MACE-MPA-0 (machine-learned potential) run on C7NNb2Ti8 (Pm), middle one of the dopant pairs finished: interaction energy of the pair (negative for attraction) = -0.004 eV
r2SCAN+SOC run on Pd16Ta2Ti9 (Cm), closely spaced impurity pair (remark: doubtful: it includes the strain energy of another functional's geometry) finished: interaction energy of the pair (negative for attraction) = -0.410 eV
DFT-r2SCAN run on ordered In0.125Al0.125Ga0.75Sb (Pm), middle one of the dopant pairs finished: interaction energy of the pair (negative for attraction) = 0.007 eV
optB88-vdW run on PdPt11Te6 (P1), well-separated dopants (remark: doubtful: it includes the strain energy of another functional's geometry) finished: interaction energy of the pair (negative for attraction) = -0.007 eV
DFT-PBEsol run on Y7PbN8 (Fmmm), close pair (remark: doubtful) finished: interaction energy of the pair (negative for attraction) = -0.032 eV
DFT-r2SCAN run on CdIn11Sc2Y2 (Cm), well-separated dopants (remark: doubtful: the reference from which the result counts may be unsound) finished: interaction energy of the pair (negative for attraction) = -0.096 eV
PET-OMat-S+D3(BJ) (machine-learned potential) run on IS8Se18 (P1), well-separated dopants finished: interaction energy of the pair (negative for attraction) = -0.001 eV
PET-OMat-S (machine-learned potential) run on ordered Ga0.6Al0.4B2P3 (P1), closely spaced impurity pair finished: interaction energy of the pair (negative for attraction) = 0.115 eV
DFT-PBEsol run on Ga19N9P12Pb2 (P1), well-separated dopants (remark: doubtful: the cells may differ in a second way, such as a distortion that only some of them made, so their differences needn't come from the stated change) finished: interaction energy of the pair (negative for attraction) = -0.281 eV
MACE-MPA-0 (machine-learned potential) run on Al5Hf3HgNb6 (Cmmm), closely spaced impurity pair finished: interaction energy of the pair (negative for attraction) = -0.231 eV
Stillinger-Weber (force field) run on ordered Hg0.25Zn0.75Se0.625S0.125Te0.25 (P1), closely spaced impurity pair finished: interaction energy of the pair (negative for attraction) = -0.085 eV
DFT-r2SCAN run on Al4O11SSc4 (P1), closely spaced impurity pair finished: interaction energy of the pair (negative for attraction) = -0.785 eV
PET-OMAD-S (machine-learned potential) run on AgCu3Pd5Y9 (Cm), well-separated dopants (remark: doubtful: the cells may differ in a second way, such as a distortion that only some of them made, so their differences needn't come from the stated change) finished: interaction energy of the pair (negative for attraction) = 0.071 eV
DFT-PBEsol run on Cu4Hg2ISn2Te7 (P1), middle one of the dopant pairs finished: interaction energy of the pair (negative for attraction) = -0.058 eV
DFT-HSE06 run on ordered TiTa0.5Nb0.5Al5Hg (Pmm2), closely spaced impurity pair (remark: doubtful: it includes the strain energy of another functional's geometry) finished: interaction energy of the pair (negative for attraction) = -0.749 eV
HISS run on C6MoNb2Ta9 (Cm), closely spaced impurity pair (remark: doubtful: it includes the strain energy of another functional's geometry) finished: interaction energy of the pair (negative for attraction) = 0.085 eV
r2SCAN+D4 run on Al6As3Ga12N13O2 (Cm), closely spaced impurity pair (remark: doubtful: the cells may differ in a second way, such as a distortion that only some of them made, so their differences needn't come from the stated change) finished: interaction energy of the pair (negative for attraction) = -1.484 eV
r2SCAN+D4 run on Cd4Mg2PTe7Zn2 (R3m), middle one of the dopant pairs (remark: doubtful: the reference from which the result counts may be unsound) finished: interaction energy of the pair (negative for attraction) = -0.206 eV
DFT-HSE06 run on Al12As2GeP7Sb2 (P1), closely spaced impurity pair (remark: doubtful: it includes the strain energy of another functional's geometry) finished: interaction energy of the pair (negative for attraction) = -0.551 eV
DFT-HSE06 run on ordered Mg0.125Cd0.875Se0.5Te0.5 (P3m1), well-separated dopants (remark: doubtful: the cells may differ in a second way, such as a distortion that only some of them made, so their differences needn't come from the stated change) finished: interaction energy of the pair (negative for attraction) = -0.207 eV
rVV10 run on Be13AsTe12 (P1), close pair (remark: doubtful) finished: interaction energy of the pair (negative for attraction) = 0.053 eV
r2SCAN+rVV10 run on Ga11GeS6Se6 (P3), middle one of the dopant pairs finished: interaction energy of the pair (negative for attraction) = -0.969 eV
DFT-PBEsol run on BaNb6O9Zn (I212121), well-separated dopants (remark: doubtful) finished: interaction energy of the pair (negative for attraction) = 0.112 eV
DFT-HSE06 run on ordered Mg4.5Cd0.5Au3 (P1), middle one of the dopant pairs (remark: doubtful: it includes the strain energy of another functional's geometry) finished: interaction energy of the pair (negative for attraction) = 0.075 eV
SCAN+rVV10 run on SrHf14Si9 (Cm), close pair (remark: doubtful: it includes the strain energy of another functional's geometry) finished: interaction energy of the pair (negative for attraction) = -0.498 eV
rev-vdW-DF2 run on Pd25Ta9Zn2 (C2), well-separated dopants (remark: doubtful: it includes the strain energy of another functional's geometry) finished: interaction energy of the pair (negative for attraction) = 0.426 eV
r2SCAN+rVV10 run on K3Na3Pt3SbTe5 (Cm), middle one of the dopant pairs (remark: doubtful: it includes the strain energy of another functional's geometry) finished: interaction energy of the pair (negative for attraction) = 0.014 eV
DFT-PBEsol run on As2In6P5Zn (C2), well-separated dopants finished: interaction energy of the pair (negative for attraction) = 0.062 eV
DFT-HSE06 run on AsPb6Se2Sn2Te5 (Cm), well-separated dopants (remark: doubtful: it includes the strain energy of another functional's geometry) finished: interaction energy of the pair (negative for attraction) = -0.211 eV
DFT-r2SCAN run on GaLaPd4Zn7 (Cm), well-separated dopants (remark: doubtful: the cell may not be fully relaxed) finished: interaction energy of the pair (negative for attraction) = 0.045 eV
DFT-HSE06 run on Al8CoRh7 (Fd-3m), well-separated dopants (remark: doubtful: it includes the strain energy of another functional's geometry) finished: interaction energy of the pair (negative for attraction) = 0.004 eV
DFT (LDA) run on AsCd4Hg2Mg2Te7 (P1), closely spaced impurity pair (remark: doubtful: it includes the strain energy of another functional's geometry) finished: interaction energy of the pair (negative for attraction) = -0.007 eV